First-principles data

When O on C's site with added H near the interface of nitrided SiO2 on the polar faces of 4H-SiC (0.9 Å into the 4H-SiC from interface 1, the Si face, (0001), of 4H-SiC against nitrided SiO2) is calculated with r2SCAN (remark: one site in one model; not checked against measurements), the dissociation energy for release of a free H atom, defect charge q = +2 in both initial and final states is 1.48 eV, the dissociation energy for release of a free H atom, defect charge q = +1 in both initial and final states is 2.75 eV, the dissociation energy for release of a free H atom, defect charge q = 0 in both initial and final states is 2.22 eV, the E_bind relative to an isolated H atom (Fermi energy at the 4H-SiC VBM, positive for exothermic binding) is 1.99 eV, the H binding energy Eb (free-atom reference, positive if bound, EF at 4H-SiC midgap) is 2.63 eV and the H binding energy Eb (free-atom reference, positive if bound, EF at the 4H-SiC CBM) is 2.52 eV.